DFT (r2SCAN) predicts that cubic Ga2Ni6Dy3 (Im-3m) has a Ni–Ga nearest-neighbor distance of 2.45 Å and a Dy–Ni nearest-neighbor distance of 2.74 Å.
DFT (r2SCAN) gives tetragonal Zn2TlCs2F7 (I4/mmm) a Zn–F nearest-neighbor distance of 1.99 Å, a Tl–F nearest-neighbor distance of 2.92 Å and a Cs–F nearest-neighbor distance of 2.98 Å.